Computed values

H_i defect in amorphous In-Ga-Zn oxide, cation ratio In:Ga:Zn = 5:1:6, averaged across sites | HSE (remark: a learned potential made the glass; probably too shallow; leaves out levels buried in the valence band, so may be too shallow) | ε_occ(H) − E_CBM, q = -1: -1.71 eV
H_i defect in amorphous In-Ga-Zn oxide, cation ratio In:Ga:Zn = 1:4:1, mean over 8 sites with 1 Ga and 1 Zn nearby | HSE (remark: a learned potential made the glass; probably too shallow; leaves out levels buried in the valence band) | ε_occ(H) − E_CBM, q = -1: -2.46 eV